DFT results

Crystal & Case & Method & Remark & d_min(Ta–N) [Å] & Maximum Ta–N bond length [Å] & Substrate–adsorbate bond distance d(Ta–Ga) [Å] \\
\hline
distorted, bare (100) slab of cubic TaN & surface Ta atom (bonded to 5 N, and to Ga of the adsorbate; 0.7 Å below the adsorbate-free surface's top heavy atom) beside reacted GaCl3 (split into Cl2Ga (on Ta) and Cl (on Ta)), surface concentration Γ = 0.65 nm⁻² & r2SCAN+rVV10 & the thin slab distorts; the surface is metastable, as it has a lower form; other products may be lower & 2.16 & 2.33 & 2.78 \\